Simulation summary

r2SCAN+rVV10 run on CrIrSb₄C₆O₆F₂₆ (space group #1) finished: ρ_calc = 3.52 g/cm³, formation energy with respect to competing phases = 167 meV atom⁻¹, cohesive energy of the solid = 4.43 eV/atom
r²SCAN run on Hf₄N (space group #12) finished: ρ_calc = 13.16 g/cm³, formation energy with respect to competing phases = -1 meV atom⁻¹, cohesive energy of the solid = 6.89 eV/atom, DOS(E_F) = 0.42 per eV per atom
r²SCAN run on GaNb₃O₉ (space group #15) finished: ρ_calc = 3.95 g/cm³, formation energy with respect to competing phases = 155 meV atom⁻¹, cohesive energy of the solid = 6.25 eV/atom
r²SCAN run on Pd48GeP15 (space group Cm) finished: ρ_calc = 9.97 g/cm³, formation energy with respect to competing phases = 1 meV atom⁻¹, cohesive energy of the solid = 4.43 eV/atom, DOS(E_F) = 0.32 per eV per atom
r2SCAN+rVV10 run on NbSeBr₃ (space group #13) finished: ρ_calc = 4.83 g/cm³, formation energy with respect to competing phases = -2 meV atom⁻¹, cohesive energy of the solid = 3.77 eV/atom
r2SCAN+rVV10 run on DyAg₁₆Ga₈Al₇Te₃₂ (space group #82) finished: ρ_calc = 5.69 g/cm³, formation energy with respect to competing phases = 19 meV atom⁻¹
r2SCAN+rVV10 run on NdDyTe2 (space group P63mc) finished: ρ_calc = 7.73 g/cm³, DOS(E_F) = 0.386 per eV per atom
r²SCAN run on Zr₂TcTl (space group #123) finished: ρ_calc = 9.91 g/cm³, formation energy with respect to competing phases = -6 meV atom⁻¹, cohesive energy of the solid = 5.25 eV/atom, DOS(E_F) = 0.35 per eV per atom
r²SCAN run on LuMg₄Ga₂ (space group #65) finished: ρ_calc = 4.63 g/cm³, formation energy with respect to competing phases = 62 meV atom⁻¹, cohesive energy of the solid = 2.64 eV/atom, DOS(E_F) = 0.34 per eV per atom
r2SCAN+rVV10 run on MgAgAs-type HfNiSn finished: ρ_calc = 10.65 g/cm³, formation energy with respect to competing phases = -194 meV atom⁻¹, cohesive energy of the solid = 5.72 eV/atom [lab value: density 10.5 g/cm³ (AgAsMg type, powder, X-ray density)]
r2SCAN+rVV10 run on BaSb2P (space group C2/m) finished: ρ_calc = 5.41 g/cm³, formation energy with respect to competing phases = 106 meV atom⁻¹, cohesive energy of the solid = 3.48 eV/atom, DOS(E_F) = 0.13 per eV per atom
r2SCAN+rVV10 run on Zr2Zn3Al (space group Pmm2) finished: ρ_calc = 6.58 g/cm³, formation energy with respect to competing phases = 15 meV atom⁻¹, cohesive energy of the solid = 3.89 eV/atom, DOS(E_F) = 0.46 per eV per atom
r²SCAN run on NiRhAs₆ (space group #59) finished: ρ_calc = 6.78 g/cm³, formation energy with respect to competing phases = 24 meV atom⁻¹, cohesive energy of the solid = 3.74 eV/atom, DOS(E_F) = 0.35 per eV per atom
r²SCAN run on Er₅P₄Se (space group #71) finished: ρ_calc = 7.79 g/cm³, formation energy with respect to competing phases = 2 meV atom⁻¹, DOS(E_F) = 0.17 per eV per atom
r²SCAN run on Zn₂Al₂S₅ (space group #4) finished: ρ_calc = 3.06 g/cm³, formation energy with respect to competing phases = 15 meV atom⁻¹, cohesive energy of the solid = 3.91 eV/atom
r2SCAN+rVV10 run on InRe4C14O14I3 (space group P-1) finished: ρ_calc = 3.68 g/cm³, formation energy with respect to competing phases = 291 meV atom⁻¹, cohesive energy of the solid = 5.88 eV/atom
r²SCAN run on Ti₅Sn₄ (space group #193) finished: ρ_calc = 6.92 g/cm³, formation energy with respect to competing phases = 18 meV atom⁻¹, cohesive energy of the solid = 4.43 eV/atom, DOS(E_F) = 0.47 per eV per atom
r²SCAN run on Cu₂BeGeS₄ (space group #82) finished: ρ_calc = 4.08 g/cm³, formation energy with respect to competing phases = -1 meV atom⁻¹, cohesive energy of the solid = 4.03 eV/atom
r²SCAN run on ZrTiAg (space group #107) finished: ρ_calc = 7.14 g/cm³, formation energy with respect to competing phases = 30 meV atom⁻¹, cohesive energy of the solid = 4.47 eV/atom, DOS(E_F) = 0.50 per eV per atom
r2SCAN+rVV10 run on zinc-blende MgTe finished: ρ_calc = 3.78 g/cm³, formation energy with respect to competing phases = -492 meV atom⁻¹, cohesive energy of the solid = 3.19 eV/atom [lab value: MgTe (phase not stated): cohesive energy 132 kcal/mol (four-coordinate structure); MgTe (wurtzite, P63mc): density 3.85 g/cm³]
r²SCAN run on LaYO₂(O₂) (space group #11) finished: ρ_calc = 5.17 g/cm³, formation energy with respect to competing phases = 151 meV atom⁻¹, cohesive energy of the solid = 6.27 eV/atom
r²SCAN run on Ba₂CrO₅ (space group #12) finished: ρ_calc = 4.65 g/cm³, formation energy with respect to competing phases = 8 meV atom⁻¹, cohesive energy of the solid = 5.34 eV/atom
r²SCAN run on MnPd₅ (space group #189) finished: ρ_calc = 10.86 g/cm³, formation energy with respect to competing phases = 30 meV atom⁻¹, cohesive energy of the solid = 4.19 eV/atom, DOS(E_F) = 0.76 per eV per atom
r²SCAN run on LaPd₄Si₂ (space group #136) finished: ρ_calc = 8.65 g/cm³, formation energy with respect to competing phases = 49 meV atom⁻¹, cohesive energy of the solid = 5.06 eV/atom, DOS(E_F) = 0.50 per eV per atom
r²SCAN run on Li₅Ni₇O₁₂ (space group #1) finished: ρ_calc = 5.21 g/cm³, formation energy with respect to competing phases = 23 meV atom⁻¹, cohesive energy of the solid = 4.58 eV/atom, DOS(E_F) = 0.16 per eV per atom
r²SCAN run on RuTaO₄ (space group #12), no spin finished: ρ_calc = 8.58 g/cm³, cohesive energy of the solid = 6.39 eV/atom, DOS(E_F) = 0.532 per eV per atom
r2SCAN+rVV10 run on alpha-GaO(OH) (space group Pnma) finished: ρ_calc = 5.26 g/cm³, formation energy with respect to competing phases = -19 meV atom⁻¹, cohesive energy of the solid = 4.55 eV/atom [lab value: density 5.2 g/cm³ (orthorhombic)]
r²SCAN run on Nb₁₄S₅ (space group #62) finished: ρ_calc = 7.76 g/cm³, formation energy with respect to competing phases = -10 meV atom⁻¹, cohesive energy of the solid = 6.17 eV/atom, DOS(E_F) = 0.50 per eV per atom
HSEsol run on Ag₃₂Zr₇SiSe₃₂ (space group #121) finished: ρ_calc = 6.06 g/cm³, formation energy with respect to competing phases = 46 meV atom⁻¹
r2SCAN+U run on Ba₂₄Mn₇O₃₆(AsO₄) (space group #44) finished: ρ_calc = 5.80 g/cm³, formation energy with respect to competing phases = 47 meV atom⁻¹
revTPSS run on Ta₁₅Rh₄₀Ge₈ (space group #8) finished: ρ_calc = 13.45 g/cm³, DOS(E_F) = 0.32 per eV per atom
r²SCAN run on Nb4Rh4P4H (space group Pm), no spin finished: ρ_calc = 8.70 g/cm³, cohesive energy of the solid = 5.69 eV/atom, DOS(E_F) = 0.506 per eV per atom